In2Al4As5Sb (space group P3m1, no. 156), (0001) biaxial strain, ε = -0.5% | DFT (PBEsol) | mean electron mass: 0.07 electron masses
PbIn2SnO6 (space group R-3, no. 148) | r2SCAN meta-GGA | mean electron mass: 0.30 electron masses